r2SCAN gives Sn4OF6 (P212121) (remark: signs depend on the cell's orientation) a piezoelectric constant e14 of -0.08 C/m², a piezoelectric constant e25 of -0.06 C/m² and a piezoelectric constant e36 of -0.24 C/m². r2SCAN predicts that MgPtO3 (R3c) (remark: signs depend on the cell's orientation) has a piezoelectric constant e15 of -0.32 C/m², a piezoelectric constant e22 of -0.26 C/m², a piezoelectric constant e31 of -0.33 C/m² and a piezoelectric constant e33 of 0.22 C/m². r2SCAN+rVV10 and r2SCAN predicts that Cs3SbS3 (P213) (remark: signs depend on the cell's orientation) has a piezoelectric constant e14 of 0.04 C/m². r2SCAN gives Mg4P6N12Te (I-43m) (remark: signs depend on the cell's orientation) a piezoelectric constant e14 of 0.35 C/m². r2SCAN+rVV10 and r2SCAN gives Bi10Ca2O17 (P1) (remark: signs depend on the cell's orientation) a piezoelectric constant e31 of 0.43 C/m², a piezoelectric constant e32 of 0.53 C/m², a piezoelectric constant e33 of 0.21 C/m², a piezoelectric constant e34 of 0.01 C/m², a piezoelectric constant e35 of -0.09 C/m² and a piezoelectric constant e36 of 0.15 C/m². r2SCAN+rVV10 and r2SCAN predicts that Cd5Te4Se (P3m1) (remark: signs depend on the cell's orientation) has a piezoelectric constant e15 of 0.09 C/m², a piezoelectric constant e22 of -0.04 C/m², a piezoelectric constant e31 of 0.10 C/m² and a piezoelectric constant e33 of -0.18 C/m². r2SCAN gives beta-GaLiO2 (remark: signs depend on the cell's orientation) a piezoelectric constant e15 of 0.34 C/m², a piezoelectric constant e24 of 0.31 C/m², a piezoelectric constant e31 of 0.41 C/m², a piezoelectric constant e32 of 0.47 C/m² and a piezoelectric constant e33 of -1.03 C/m². r2SCAN+rVV10 and r2SCAN gives MgAg2SiSe4 (I-42m) (remark: signs depend on the cell's orientation) a piezoelectric constant e14 of -0.21 C/m² and a piezoelectric constant e36 of -0.28 C/m². r2SCAN gives Zn2GaO2N (Cmc21) (remark: signs depend on the cell's orientation) a piezoelectric constant e15 of 0.42 C/m², a piezoelectric constant e24 of 0.41 C/m², a piezoelectric constant e31 of 0.65 C/m², a piezoelectric constant e32 of 0.63 C/m² and a piezoelectric constant e33 of -0.92 C/m². r2SCAN+U and HSE06 gives Fe4CoZnO8 (F-43m) (remark: signs depend on the cell's orientation) a piezoelectric constant e14 of -0.02 C/m². r2SCAN predicts that K2SrP4O12 (I-4) (remark: signs depend on the cell's orientation) has a piezoelectric constant e14 of 0.18 C/m², a piezoelectric constant e15 of 0.08 C/m², a piezoelectric constant e31 of 0.00 C/m² and a piezoelectric constant e36 of 0.16 C/m². r2SCAN gives half-Heusler SnAuEr (remark: signs depend on the cell's orientation) a piezoelectric constant e14 of 0.39 C/m². r2SCAN and PBEsol+U predicts that MnCu4Si2S7 (C2) (remark: signs depend on the cell's orientation) has a piezoelectric constant e34 of -0.10 C/m² and a piezoelectric constant e36 of -0.05 C/m². r2SCAN+rVV10 and r2SCAN gives GaInAg2Te2Se2 (C2) (remark: signs depend on the cell's orientation) a piezoelectric constant e34 of 0.24 C/m² and a piezoelectric constant e36 of 0.00 C/m². r2SCAN+U and HSE06 predicts that MnP4O12 (P21) (remark: signs depend on the cell's orientation) has a piezoelectric constant e34 of 0.08 C/m² and a piezoelectric constant e36 of 0.02 C/m². r2SCAN gives InZnF4 (P1) (remark: signs depend on the cell's orientation) a piezoelectric constant e21 of -0.13 C/m², a piezoelectric constant e22 of -0.17 C/m², a piezoelectric constant e23 of -0.47 C/m², a piezoelectric constant e24 of 0.22 C/m², a piezoelectric constant e25 of 0.09 C/m² and a piezoelectric constant e26 of 0.16 C/m².